DFT results

compound & system & functional & remark & N 1s binding energy (referenced to the Fermi level, calibrated to one measured line) [eV] \\
\hline
bare (111)-oriented rhodium surface & N atom (in C2H6N; bonded to 2 C, and to 2 Rh of the surface) of the adsorbed product of the step Hf(NMe2)4 → Hf(NMe2)3* + NMe2*, coverage 1.01 × 10¹⁴ cm⁻² & RPBE ΔSCF on r2SCAN+rVV10 geometries & its lab check passed, but had no case like this; the product may have lower forms & 398.49 \\